Calculated properties

PET-OMat-S (machine-learned potential) gives ordered Sn0.25Ge0.75C (Pm) an E_form of 0.58 eV per atom.